Simulation summary

formula	space group	case	method	result
tetragonal Hf2Ir2Co2InGa	P-4m2	lead-for-indium substitution, 1 in 4	r2SCAN	DOS within ~0.4 eV of EF 0.299 states/eV per atom; spin polarization around the Fermi energy 71.94 %; total spin moment ms of the cell 9.122 μ_B; largest local spin magnetic moment μ_spin 1.387 μ_B
orthorhombic cadmium metaniobate	Amm2	-	r2SCAN	volume per atom 19.6 Å³/atom